Within r²SCAN on r²SCAN+rVV10 geometries, a surface W atom (bonded to 10 W, and to Cl of the adsorbate; 0.1 Å above the adsorbate-free surface's top heavy atom; one of 2 alike) beside the adsorbed product of the step MoO2Cl2 → MoOCl2* + O* on bare W(110) surface (adsorbed at a surface density of 0.88 × 10¹⁴ per cm²) (remark: the product may have lower forms) is found to have a net Bader charge of the tungsten atom in the ground state of 0.12 e, a final-state Bader charge of W, including the core-hole charge of -0.45 e and a max–min spread in initial-state W 4f7/2 chemical shifts among like atoms of 0.25 eV.